* cubic beryllium telluride in #216, (110)-oriented surface, 9.9 Å thick: PET-OMAD-S (machine-learned potential) surface energy per unit area 0.51 J m-2
* trigonal Nb₂Mn in #164, (0001)-oriented surface, 14.2 Å thick: PBE (remark: doubtful) surface energy per unit area 2.22 J m-2
* stishovite (SiO2) in P42/mnm, (101) surface, 11.3 Å film: BKS (force field) surface energy per unit area 3.68 J m-2; vs measured: SiO2 (amorphous): mean surface energy 0.26 J/m² (296 K, total surface energy, anhydrous, heat of solution)
* rhombohedral PbSnSeTe in #160, (11-20)-oriented surface, 4.4 Å thick: LDA surface energy per unit area 0.32 J m-2
* orthorhombic CoNiSi₂ in #25, (110)-oriented surface, 8.7 Å thick: LDA (remark: doubtful: it includes the strain energy of another functional's geometry) surface energy per unit area 1.61 J m-2
* cubic magnesium in #225, (311)-oriented surface, 8.1 Å thick: PET-MAD-S 1.6 (machine-learned potential) surface energy per unit area 0.83 J m-2; vs measured: Mg (P63/mmc): mean surface energy 0.79 J/m²
* tetragonal ScAlN₂ in #141, (001)-oriented surface, 8.3 Å thick: PBEsol surface energy per unit area 1.55 J m-2
* Rh in Fm-3m, (111) surface, 6.5 Å film: PBE surface energy per unit area 1.99 J m-2
* α-GeTe in R3m, (11-20) surface, 8.4 Å film: PBE surface energy per unit area 0.21 J m-2
* hexagonal WO3 in P6/mmm, (11-20) surface, 12.3 Å film: PBEsol surface energy per unit area 1.35 J m-2
* hexagonal chromium nitride in #187, (11-20)-oriented surface, 6.6 Å thick: PET-OMat-S (machine-learned potential) surface energy per unit area 2.49 J m-2
* monoclinic W₂MoSiGe₅ in #5, (001)-oriented surface, 6.7 Å thick: RPBE (remark: doubtful: it includes the strain energy of another functional's geometry) surface energy per unit area 1.13 J m-2
* rhombohedral NaLiCl₂ in #166, (11-20)-oriented surface, 7.5 Å thick: PET-OMAD-S (machine-learned potential) surface energy per unit area 0.30 J m-2
* rhombohedral AlCu in #166, (10-10)-oriented surface, 5.6 Å thick: PET-OMat-S (machine-learned potential) surface energy per unit area 1.11 J m-2
* tetragonal Rb₂ClBr in #123, (110)-oriented surface, 8.7 Å thick: PBE surface energy per unit area 0.15 J m-2
* cubic Pt₃Hg in #221, (111)-oriented surface, 4.6 Å thick: optB88-vdW surface energy per unit area 1.61 J m-2
* fcc nickel hydride, (001)-oriented surface, 11.0 Å thick: LDA (remark: doubtful: it includes the strain energy of another functional's geometry) surface energy per unit area 1.76 J m-2
* BiCuSeO in P4/nmm, (100) surface, 5.8 Å film: LDA+U (remark: doubtful: it includes the strain energy of another functional's geometry) surface energy per unit area 0.96 J m-2
* InGaPSb in P3m1, (11-20) surface, 4.3 Å film: PBE surface energy per unit area 0.19 J m-2
* zircon (ZrSiO₄), (110)-oriented surface, 9.4 Å thick: PBE surface energy per unit area 1.10 J m-2
* tetragonal Sc₂ZnPb in #123, (110)-oriented surface, 4.9 Å thick: PBEsol surface energy per unit area 0.98 J m-2
* orthorhombic VNbO₄ in #44, (100)-oriented surface, 6.0 Å thick: MACE-MPA-0 (machine-learned potential) surface energy per unit area 0.46 J m-2
* orthorhombic Sc₂AlN₃ in #71, (010)-oriented surface, 4.5 Å thick: LDA (remark: doubtful: it includes the strain energy of another functional's geometry) surface energy per unit area 1.34 J m-2
* FeB-type titanium monosilicide, (001)-oriented surface, 9.9 Å thick: LDA (remark: doubtful: it includes the strain energy of another functional's geometry) surface energy per unit area 2.93 J m-2